Computed values

Calculations on random substitution of silicon by phosphorus in NiSi2 in #225 (5.8 defects per 100 lattice sites, i.e. 9% of the Si sublattice) with GGA-PBEsol yield a typical nearest-neighbour P–P separation of 3.77 Å, a typical separation of P from its nearest Ni neighbour of 2.32 Å, a typical separation of P from its nearest Si neighbour of 2.69 Å, a typical nearest-neighbour Ni–Ni separation of 3.79 Å, a typical separation of Ni from its nearest Si neighbour of 2.33 Å and a typical nearest-neighbour Si–Si separation of 2.67 Å. With GGA-PBEsol, we obtain for random substitution of iridium by phosphorus in Ir in #225 (c = 2.9/100 per lattice site) a typical nearest-neighbour P–P separation of 4.56 Å, a typical separation of P from its nearest Ir neighbour of 2.42 Å and a typical nearest-neighbour Ir–Ir separation of 2.69 Å. With GGA-PBEsol, we obtain for random substitution of tantalum by phosphorus in Ta in #229 (c = 12.0/100 per lattice site) (remark: the lattice partly rebuilt itself on relaxing) a typical nearest-neighbour P–P separation of 3.48 Å, a typical separation of P from its nearest Ta neighbour of 2.51 Å and a typical nearest-neighbour Ta–Ta separation of 2.73 Å. Calculations on randomly placed P atoms on Co sites in Co in P63/mmc (6.2 per 100 lattice sites, begun with parallel moments) with GGA-PBEsol yield a typical nearest-neighbour P–P separation of 3.34 Å, a typical separation of P from its nearest Co neighbour of 2.32 Å and a typical nearest-neighbour Co–Co separation of 2.41 Å. With GGA-PBEsol, we obtain for random substitution of rhodium by phosphorus in Rh in #225 (c = 12.0/100 per lattice site) (remark: many defects may have changed form on relaxing) a typical nearest-neighbour P–P separation of 3.29 Å, a typical separation of P from its nearest Rh neighbour of 2.33 Å and a typical nearest-neighbour Rh–Rh separation of 2.60 Å. With GGA-PBEsol, we obtain for random substitution of copper by phosphorus in Cu in #225 (c = 2.9/100 per lattice site) a typical nearest-neighbour P–P separation of 3.97 Å, a typical separation of P from its nearest Cu neighbour of 2.46 Å and a typical nearest-neighbour Cu–Cu separation of 2.51 Å. With GGA-PBEsol, we obtain for random substitution of silicon by phosphorus in CoSi in #198 (12.0 defects per 100 lattice sites, i.e. 24% of the Si sublattice) a typical nearest-neighbour P–P separation of 2.78 Å, a typical separation of P from its nearest Si neighbour of 2.70 Å, a typical separation of P from its nearest Co neighbour of 2.26 Å, a typical nearest-neighbour Si–Si separation of 2.67 Å, a typical separation of Si from its nearest Co neighbour of 2.31 Å and a typical nearest-neighbour Co–Co separation of 2.65 Å.